Task: estimate the DFT-LDA result for At₄HgIn in No. 82.
Answer: volume 42.8 Å³/atom

Q: What does DFT (PBEsol) give for AlGa₂NP₂ in No. 44 (under 8 GPa)?
A: The volume is 15.5 Å³/atom.

Task: estimate the DFT (PBEsol) result for CrNbO₆Sr₂ in No. 12 (under uniaxial strain of +1% in the [010] direction) (remark: not the ground state).
Answer: magnetic moment 0.30 μB/atom

Q: What does HSE06 hybrid DFT give for Co₂Fe₃ in No. 12?
A: The volume is 11.9 Å³/atom.

Task: estimate the DFT (PBEsol) result for MnP-type PW in No. 62 (remark: without LO-TO splitting).
Answer: highest zone-center phonon 427 cm-1

Q: What does M11-L give for Al₅N₆Sc in No. 156 (-3% isotropic strain within the (0001) plane)?
A: The computed smallest direct gap is 3.219 eV.

Q: What does SevenNet-0 (machine-learned potential) give for SrInFeF6 in P3m1?
A: The shear modulus (Hill average) is 10.65 GPa, the Young's modulus (Hill average) is 30.03 GPa, the elastic constant C11 is 81.44 GPa, the elastic constant C12 is 41.90 GPa, the elastic constant C13 is 43.35 GPa and the elastic constant C33 is 83.07 GPa.

Task: estimate the r2SCAN+rVV10 result for AuCuGaLa in No. 160.
Answer: volume 20.8 Å³/atom

Task: estimate the DFT (PBEsol) result for C₂GePTa₄ in No. 187.
Answer: lowest optical phonon at the zone centre (negative if imaginary) 89.62 cm⁻¹, resistivity from phonons at 300 K (in the basal plane) 21.21 μΩ cm, resistivity from phonons at 300 K (along c) 20.38 μΩ cm, electron-phonon coupling constant λ 0.406 and electrons' mean free path at 300 K 7.750 nm

Q: What does SevenNet-l3i5 (machine-learned potential) give for VGaF6 in R-3 (+2.25% biaxial strain in the (0001) plane) (remark: without LO-TO splitting)?
A: The highest zone-center phonon is 646 cm-1.

Q: What does r2SCAN meta-GGA give for LiRbS₂Zn in No. 15 (+3% isotropic strain within the (100) plane)?
A: The energy relative to the unstrained cell is 7.455 meV/atom and the mean in-plane stress, positive in tension is 1.731 GPa.

Task: estimate the DFT-LDA result for NZr₂ in No. 136.
Answer: density of states within about 0.4 eV of the Fermi level 0.541 states/eV per atom